Calculated properties

crystal  symmetry  case  functional  calculated minimum direct band gap [eV]  observed
Al2PAs  P-4m2  at 2 GPa  mBJ  2.188  -
wurtzite-kesterite Cu2ZnSiS4  -  +1.5% biaxial strain in the (001) plane  ωB97X  7.757  unstrained Cu2ZnSiS4 (wurtz-stannite, Pmn21): smallest direct gap 3.48 eV (single crystal, E parallel to c, extrapolated to 0 K, piezoreflectance)